intermetallic FePt₂Ni₈ (C2/m, #12) was studied in SevenNet-0 (machine-learned potential), where its bulk modulus equals 230 GPa.
Within PBEsol, As₂HfSb₂Zr₃ (P3m1, #156) is found to have a bulk modulus of 118 GPa.
intermetallic Ce₂Rh₃Al (R3̄m, #166) was studied in PBEsol, where its bulk modulus equals 148 GPa.
Within r2SCAN+D3(BJ), Au2TeBr6 (R-3) is found to have a bulk modulus of 20 GPa.
Cs₄Na₂PSb (P6̄m2, #187) was studied in PET-MAD-S 1.6 (machine-learned potential), where its bulk modulus equals 12 GPa.
Ga₂MoO₈Sb (Cmmm, #65) was studied in PET-OMat-S (machine-learned potential) (remark: not the ground state), where its bulk modulus equals 185 GPa.
Within GFN1-xTB (tight binding), MoS₂Se₂W (P6̄m2, #187) (remark: doubtful: it relaxed to a cell whose proportions differ from the given one's by over 8%) is found to have a bulk modulus of 55 GPa.
Pd₅Cu₂Sb (palladium copper antimonide) (I4/mmm, #139) was studied in PET-OMat-S (machine-learned potential), where its bulk modulus equals 150 GPa.
intermetallic Ag₁₂Bi₃Sn (P4/mmm, #123) was studied in PBEsol, where its bulk modulus equals 94 GPa.
Ni3Zn3Ga2 (Pmmm) was studied in HSE06, where its bulk modulus equals 134 GPa.
Ba₂CdO₆Se (Fm3̄m, #225) was studied in r2SCAN, where its bulk modulus equals 130 GPa.
intermetallic LiCa₅Ag₅Sn (Imm2, #44) was studied in MACE-MPA-0 (machine-learned potential), where its bulk modulus equals 33 GPa.
Within SevenNet-l3i5 (machine-learned potential), intermetallic Pd₂Cu₅ (C2/c, #15) is found to have a bulk modulus of 157 GPa.
Ti4IrZn3 (Pmmm) was studied in PBEsol, where its bulk modulus equals 145 GPa.
Within HSE06, intermetallic Cr₂Mo₅ (C2/m, #12) is found to have a bulk modulus of 284 GPa.
Within MACE-MPA-0 (machine-learned potential), Sr₂RuS₄ (strontium ruthenium sulfide) (I4/mmm, #139) is found to have a bulk modulus of 65 GPa.